{"formula": "AgBaIn₆", "sg": "P4/mmm", "xc": "PET-OMAD-S (machine-learned potential)", "enthalpy of formation [eV per atom]": -0.25}
{"formula": "L12 Ni₃Sn", "xc": "optB88-vdW", "remark": "doubtful: the average over energy may be far from the value at the Fermi level itself, and can even change the other way", "DOS near EF (about ±0.2 eV) [states/eV per atom]": 0.736}
{"formula": "Ba3CaW2O6F8", "sg": "P1", "xc": "PET-OMat-S (machine-learned potential)", "V/N [Å³ per atom]": 15.9}
{"formula": "Rb3NiO2", "sg": "P42/mnm", "case": "spins alternating (001) planes", "xc": "r²SCAN", "remark": "doubtful: the run may have ended in a false, metastable or unconverged electronic or spin state", "calculated bandgap [eV]": 0.00}